Computed values

| crystal | system | functional | result |
|---|---|---|---|
| fourth transition state in the aqueous cleavage of the Si-H bond of SiH2(NH2)-H (a cluster model of hydrogen-rich nitride or polysilazane) by HF2⁻ | 3 further explicit waters, etchant at 1 mol/L, associative path; at this point: H transfer | ωB97M-V/SMD//B3LYP-D4 | intrinsic atomic orbital charge on the central Si 1.40 e; intrinsic atomic orbital charge on the leaving H -0.47 e |
| the fourth transition state in the aqueous cleavage of the Si-N bond of SiF3-N(SiH3)2 (a cluster model of silicon nitride) by HF2⁻ | 4 further explicit waters, etchant at 1 mol/L, associative path; at this point: Si-N breaks | ωB97M-V/SMD//B3LYP-D4 | intrinsic atomic orbital charge on the central Si 2.09 e; intrinsic atomic orbital charge on the leaving N -1.17 e |
| fourth transition state in the aqueous cleavage of the Si-Si bond of SiF3-SiH3 (a cluster model of silicon) by F⁻ with NH4⁺ | 3 further explicit waters, etchant at 1 mol/L, its parts already together, associative path; at this point: 2 H transfers | ωB97M-V/SMD//B3LYP-D4 | intrinsic atomic orbital charge on the central Si 2.08 e; intrinsic atomic orbital charge on the leaving Si -0.20 e |
| third TS in the aqueous-phase cleavage of the Si-Ge bond of SiH(OH)2-GeH3 (a cluster model of SiGe) by OH⁻ anion with N(CH3)4⁺ cation | 3 further explicit waters, etchant at 1 mol/L, its parts already together, associative path; at this point: H transfer | ωB97M-V/SMD//B3LYP-D4 | intrinsic atomic orbital charge on the central Si 1.65 e; intrinsic atomic orbital charge on the leaving Ge -0.10 e |
| the second intermediate in the aqueous cleavage of the Si-H bond of SiH3-H by OH⁻ with N(CH3)4⁺ | 3 further explicit waters, etchant at 1 mol/L, its parts already together, associative path; at this point: with the bond broken and a new group on the center | ωB97M-V/SMD//B3LYP-D4 | intrinsic atomic orbital charge on the central Si 1.01 e; intrinsic atomic orbital charge on the leaving H -0.49 e; Si-O Wiberg bond order (new bond) 0.79 |
| third transition state in the aqueous cleavage of the Si-H bond of Si(OSiH3)2(SiH3)-H (a cluster model of silicon's native oxide) by OH⁻ with N(CH3)4⁺ | 3 further explicit waters, etchant at 1 mol/L, its parts already together, associative path; at this point: H transfer | ωB97M-V/SMD//B3LYP-D4 | intrinsic atomic orbital charge on the central Si 1.51 e; intrinsic atomic orbital charge on the leaving H -0.46 e |
| third transition state for neutral hydrolysis of the Si-Ge bond of SiF3-Ge(SiH3)3, a cluster model of SiGe, in pure water | 3 further explicit waters, in pure water, associative path; at this point: H transfer | ωB97M-V/SMD//B3LYP-D4 | intrinsic atomic orbital charge on the central Si 2.13 e; intrinsic atomic orbital charge on the leaving Ge -0.48 e |
| second transition state in the aqueous cleavage of the Si-Si bond of SiH(OH)-Si on an edge of a ten-atom cage cut from silicon and capped with H, as on a (100) face (a cluster model of silicon) by acid hydrolysis with H3O⁺ | 3 further explicit waters, etchant at 1 mol/L, direct path with no adduct; at this point: 2 H transfers | ωB97M-V/SMD//B3LYP-D4 | intrinsic atomic orbital charge on the central Si 1.24 e; intrinsic atomic orbital charge on the leaving Si -0.28 e |